Within HSE06, F₄NiSr (space group Cmc2₁) is found to have an optical dielectric constant of 2.28, a real part of the refractive index of 1.51, a birefringence of 0.038, a sub-bandgap reflectance of 0.041 and a high-frequency polarizability α∞ of 5.74 Å³ per formula unit. Bi₄S₅Te (space group C2/m) was studied in HSE06, where its optical dielectric constant equals 16.1, its real part of the refractive index equals 4.02, its birefringence equals 0.998, its sub-bandgap reflectance equals 0.362 and its high-frequency polarizability α∞ equals 59.0 Å³ per formula unit. Within r2SCAN, strontium tin oxide (space group R-3c) (remark: has imaginary modes) is found to have an optical dielectric constant of 3.96, an ionic dielectric constant of 16.6, a real part of the refractive index of 1.99, a birefringence of 0.024, a sub-bandgap reflectance of 0.110 and a high-frequency polarizability α∞ of 7.87 Å³ per formula unit. Within r2SCAN+U+rVV10 and HSE06, Fe₃(SO₄)₂(OH)₅·2H₂O (space group P1) is found to have an optical dielectric constant of 3.13, an ionic dielectric constant of 5.27, a real part of the refractive index of 1.77, a birefringence of 0.103, a sub-bandgap reflectance of 0.077 and a high-frequency polarizability α∞ of 26.0 Å³ per formula unit. In experiments on Fe6S4O21(H2O)9 (borgstroemite, R-3m), the refractive index is 1.816 (at 589 nm, single tabulated value). Within HSE06, Ga₂MnMoO₆ (space group C2/c) is found to have an optical dielectric constant of 4.22, a real part of the refractive index of 2.05, a birefringence of 0.169, a sub-bandgap reflectance of 0.119 and a high-frequency polarizability α∞ of 14.5 Å³ per formula unit. AgAuS₃Te (space group P2₁/m) was studied in HSE06, where its optical dielectric constant equals 9.32, its real part of the refractive index equals 3.05, its birefringence equals 0.683, its sub-bandgap reflectance equals 0.256 and its high-frequency polarizability α∞ equals 24.6 Å³ per formula unit. Within HSE06, CrB2O4 (space group C2/c) is found to have an optical dielectric constant of 3.33, a real part of the refractive index of 1.83, a birefringence of 0.048, a sub-bandgap reflectance of 0.085 and a high-frequency polarizability α∞ of 6.08 Å³ per formula unit. FeMg₁₀O₁₁ (space group P-1) was studied in HSE06, where its optical dielectric constant equals 3.12, its real part of the refractive index equals 1.77, its birefringence equals 0.003, its sub-bandgap reflectance equals 0.077 and its high-frequency polarizability α∞ equals 20.4 Å³ per formula unit. Within HSE06, potassium manganese trichloride (space group Pnma) is found to have an optical dielectric constant of 2.95, a real part of the refractive index of 1.72, a birefringence of 0.006, a sub-bandgap reflectance of 0.070 and a high-frequency polarizability α∞ of 11.7 Å³ per formula unit. Within HSE06, Ga₂O₈V₃ (space group C2/c) is found to have an optical dielectric constant of 4.60, a real part of the refractive index of 2.14, a birefringence of 0.167, a sub-bandgap reflectance of 0.132 and a high-frequency polarizability α∞ of 18.2 Å³ per formula unit. La3ZnAlS7 (space group P63) was studied in HSE06, where its optical dielectric constant equals 5.84, its real part of the refractive index equals 2.42, its birefringence equals 0.079, its sub-bandgap reflectance equals 0.172 and its high-frequency polarizability α∞ equals 41.2 Å³ per formula unit. CsAsF4 (space group P21) was studied in HSE06, where its optical dielectric constant equals 2.12, its real part of the refractive index equals 1.45, its birefringence equals 0.060, its sub-bandgap reflectance equals 0.034 and its high-frequency polarizability α∞ equals 8.11 Å³ per formula unit.